| Crystal | Symmetry | Functional | Result | experiment |
|---|---|---|---|---|
| CsMn4Cl9 | I41/a, No. 88 | r2SCAN+U+rVV10 | shear modulus μ 12.2 GPa; E-modulus 31.1 GPa; Poisson's coefficient ν 0.28; ρ_calc 3.23 g/cm^3; bulk modulus of elasticity 23.2 GPa; AU 0.36 | density 3.26 g/cm³ (pycnometric) |
| La3Ni | P21/m, No. 11 | r2SCAN | net spin moment 0.08 Bohr magnetons per atom | - |
| HgV2Cl4 | C2/m | r2SCAN+U+rVV10 | mean atoms-in-molecules (AIM) basin volume for Hg 43.4 Å^3; mean atoms-in-molecules (AIM) basin volume for V 11.1 Å^3; mean atoms-in-molecules (AIM) basin volume for Cl 27.1 Å^3 | - |
| Zr2Fe3Ru | P63/mmc, No. 194 | r2SCAN | incompressibility 154 GPa | - |
| LaRu2Ga2B | P4/mmm | r2SCAN | incompressibility 146 GPa | - |
| Tl2PuSe3 | C2/m | r2SCAN+rVV10 | mean atoms-in-molecules (AIM) basin volume for Tl 30.5 Å^3; mean atoms-in-molecules (AIM) basin volume for Pu 20.6 Å^3; mean atoms-in-molecules (AIM) basin volume for Se 32.4 Å^3 | - |
| chopinite Mg3(PO4)2 | - | r2SCAN | average QTAIM charge of Mg 1.78 e; average QTAIM charge of P 3.87 e; average QTAIM charge of O -1.63 e | - |
| HfAlB4 | Immm | r2SCAN | Hf 5d electron count per atom (filled states) 3.1; Hf 5d-band center vs. EF (occupied states) -4.12 eV; Al 3p electron count per atom (filled states) 1.4; Al 3p-band center vs. EF (occupied states) -7.36 eV; B 2p electron count per atom (filled states) 2.6; B 2p-band center vs. EF (occupied states) -5.27 eV | - |
| NiP2O6 | C2/c | r2SCAN+U | splitting between the top valence band and the next same-spin band 0.00 eV | - |
| Ag2GaSe2S | Cc, No. 9 | r2SCAN | elastic constant C44 8.0 GPa; elastic constant C55 12.0 GPa; elastic constant C66 14.7 GPa; elastic constant C15 5.8 GPa; elastic constant C25 -4.7 GPa; elastic constant C35 -1.9 GPa | - |
| SiB6 | R-3m, No. 166 | r2SCAN | average QTAIM charge of Si 1.79 e; average QTAIM charge of B -0.30 e | - |
| Cu3ZnV4O14 | P1, No. 1 | r2SCAN shifted to the HSE06 gap | energy at which direct absorption first reaches 1 per micrometre 3.66 eV; theoretical absorption onset relative to the band gap 0.32 eV; energy at which direct absorption first reaches 10 per micrometre 3.82 eV; absorption coefficient at 589 nm from direct transitions 0.00 per μm; ideal solar conversion efficiency of a 0.5 micron thick PV cell without phonon-assisted absorption 0.6 % | - |
| KLiUTe3 | Cmcm, No. 63 | r2SCAN+rVV10 | E_f -1.16 eV/atom | - |
| ScTe2 | Cmcm | r2SCAN+rVV10 | real part of the relative permittivity at 633 nm 10; imaginary part of the relative permittivity at 633 nm 12 | - |
| TiTaVO6 | P42nm, No. 102 | r2SCAN+U | largest sphere-integrated spin magnetic moment 1.52 μB; min E(other magnetic orders) − min E(altermagnetic orders) -2.9 meV per magnetic atom | - |
| MgPd4Pt4 | I4/mmm, No. 139 | r2SCAN | color coordinate L* 87; CIELAB a* 2; b* (CIELAB color) 5; CIELAB chroma C* 5 | - |